GGA-PBE gives rhombohedral AlBiO3 (11-20) (8.1 Å thin film) a surface formation energy of 0.96 J/m2.
GGA-PBEsol gives BC8 germanium (1 1 0) (H-capped slab of thickness 4.9 Å) a conduction band minimum below the vacuum level of 3.44 eV.
PBE+D3(BJ) predicts that a neutral In vacancy defect in hexagonal GaInS2 (space group P-6m2) (32-atom supercell) (remark: doubtful: the moment doesn't fit the electron count, so bands are partly filled on this k-mesh) has a total magnetization of the cell of 0.556 μ_B and a largest local spin magnetic moment μ_spin of 0.029 μ_B.
PBEsol+D3(BJ) gives S substituting for Se (site 2 of 3) in Ga4TeSe3 (space group P3m1) (1 in 12) (remark: doubtful: it includes the strain energy of another functional's geometry) a substitution energy of -0.33 eV.